Computed values

interstitial-type H defect near the interface of an orthorhombic Hf0.5Zr0.5O2(100) layer on non-crystalline SiO2, 4.1 Å into the orthorhombic Hf0.5Zr0.5O2 from interface 2, bonded to 1 O at charge +1, bonded to 1 Hf + 2 Zr at charge -1 by HISS (remark: one site in one model; shallow levels aren't counted; its depth differs with its charge) → stable charge q for E_F at the VBM of orthorhombic Hf0.5Zr0.5O2 1 e, stable charge state with the Fermi level at the CBM of orthorhombic Hf0.5Zr0.5O2 -1 e
interstitial-type H defect near the interface of an orthorhombic Hf0.5Zr0.5O2(100) layer on non-crystalline Al2O3, 2.5 Å into the amorphous Al2O3 from interface 2, bonded to 1 O at charge +1, bonded to 2 Al at charge -1 by DFT-r2SCAN (remark: one site in one model; shallow levels aren't counted) → stable charge q for E_F at the VBM of orthorhombic Hf0.5Zr0.5O2 1 e, stable charge state with the Fermi level at the CBM of orthorhombic Hf0.5Zr0.5O2 -1 e